DFT results

crystal & space group & case & functional & remark & result \\
\hline
intermetallic CoPt2Sn & P4/mmm & - & PET-OMat-S (machine-learned potential) & not the ground state & lowest optical phonon at the zone centre (negative if imaginary) 63.05 cm⁻¹ \\
Ga4 N1 P1 Sb2 & Pmm2 & - & DFT (PBEsol) & - & lowest optical phonon at the zone centre (negative if imaginary) 46.87 cm⁻¹ \\
BaCu2AsP & I4mm & - & DFT (PBEsol) & - & lowest optical phonon at the zone centre (negative if imaginary) 42.14 cm⁻¹ \\
KInSe & Cmcm & - & HSE12s & - & lowest optical phonon at the zone centre (negative if imaginary) -41.32 cm⁻¹ \\
3C-silicon carbide & F-43m & (111) biaxial strain, ε = +1.5% & DFT (PBEsol) & - & lowest optical phonon at the zone centre (negative if imaginary) 755.7 cm⁻¹ \\
wurtzite cadmium selenide & P63mc & +0.75% axial strain in the [11-20] direction & DFT (PBEsol) & - & lowest optical phonon at the zone centre (negative if imaginary) 32.98 cm⁻¹ \\
β-Bi2Pd & - & - & HSE06 hybrid DFT & - & lowest optical phonon at the zone centre (negative if imaginary) 37.01 cm⁻¹ \\
Ca2GdO3 (calcium gadolinium oxide) & P-3m1 & - & MACE-MPA-0 (machine-learned potential) & not the ground state & lowest optical phonon at the zone centre (negative if imaginary) 92.96 cm⁻¹ \\
Cl1 F1 Rb1 & I4/mmm & - & DFT (PBEsol) & - & lowest optical phonon at the zone centre (negative if imaginary) 45.50 cm⁻¹; mean electronic relative permittivity 2.678; long-wavelength refractive index (mean over directions) 1.636; birefringence (extraordinary less ordinary index) 0.448 \\
Hg3 Mg1 S2 Te2 & Amm2 & at the lattice parameters of CdHg3S2Te2 & PET-OMAD-S (machine-learned potential) & - & lowest optical phonon at the zone centre (negative if imaginary) 15.67 cm⁻¹ \\
layered hexagonal MgMoN2 & - & (11-20) biaxial strain, ε = +2.4% & PET-OMat-S (machine-learned potential) & - & lowest optical phonon at the zone centre (negative if imaginary) 103.4 cm⁻¹; mean lattice thermal conductivity at 300 K 36.31 W/(m K); lattice thermal conductivity across the c axis at 300 K 46.67 W/(m K); lattice thermal conductivity along the c axis at 300 K 15.58 W/(m K); mean lattice thermal conductivity at 300 K with a single isotope of each element 42.07 W/(m K) \\
intermetallic Pd3In & Pm-3m & ε = +1.6% along [110], all other strain components zero & SevenNet-0 (machine-learned potential) & - & lowest optical phonon at the zone centre (negative if imaginary) 94.22 cm⁻¹ \\
Zr2AlN3 & Immm & - & MACE-MPA-0 (machine-learned potential) & - & lowest optical phonon at the zone centre (negative if imaginary) 44.39 cm⁻¹ \\
Hf1 S2 Se2 Zr1 & C2/m & - & rVV10 & - & lowest optical phonon at the zone centre (negative if imaginary) 52.73 cm⁻¹ \\
Pt2Pd3 & I4/mmm & - & DFT (PBEsol) & - & lowest optical phonon at the zone centre (negative if imaginary) 68.20 cm⁻¹ \\
cubic BAs & F-43m & -3% uniaxial strain along [001] & PET-MAD-S 1.6 (machine-learned potential) & - & lowest optical phonon at the zone centre (negative if imaginary) 685.3 cm⁻¹ \\